DFT results

Compound  Space group  Functional  Enthalpy of mixing ΔH_mix from the F-43m end members AlP and GaP [meV per atom]
ordered Al0.75Ga0.25P  P-43m  PET-OMat-S (machine-learned potential)  1.003
ordered Al0.25Ga0.75P  P-43m  PET-OMat-S (machine-learned potential)  0.785